First-principles data

| crystal | symmetry | method | result |
|---|---|---|---|
| Cu₇Sn | Fm3̄m, cubic | r²SCAN | transparency bandwidth above the lowest plasmon energy 0.00 eV; energy width of the hyperbolic regime 0.00 eV; C* value in CIELAB colour space 7; CIELAB lightness 84; colour coordinate a* 4; b* (yellowness/blueness) 6 |
| YScSCl₂ | P3m1, trigonal | r2SCAN+rVV10 | transparency bandwidth above the lowest plasmon energy 1.47 eV; energy width of the hyperbolic regime 1.33 eV; C* value in CIELAB colour space 11; CIELAB lightness 71; colour coordinate a* 2; b* (yellowness/blueness) -11 |
| YGaO | P4/nmm, tetragonal | r2SCAN+rVV10 | transparency bandwidth above the lowest plasmon energy 0.00 eV; energy width of the hyperbolic regime 3.46 eV; C* value in CIELAB colour space 1; CIELAB lightness 86; colour coordinate a* 0.00; b* (yellowness/blueness) 1 |
| Li₆NiZn₂Si₃ | Imm2, orthorhombic | r²SCAN | transparency bandwidth above the lowest plasmon energy 0.00 eV; energy width of the hyperbolic regime 0.00 eV; C* value in CIELAB colour space 23; CIELAB lightness 60; colour coordinate a* -6; b* (yellowness/blueness) -22 |
| RbK₂Te₃ | Cmcm, orthorhombic | r2SCAN+rVV10 | transparency bandwidth above the lowest plasmon energy 0.00 eV; energy width of the hyperbolic regime 2.79 eV; C* value in CIELAB colour space 0.00; CIELAB lightness 69; colour coordinate a* 0.00; b* (yellowness/blueness) 0.00 |
| CaBi | Pm-3m | r²SCAN | transparency bandwidth above the lowest plasmon energy 0.00 eV; energy width of the hyperbolic regime 0.00 eV; minimum plasma energy over polarizations 6.76 eV |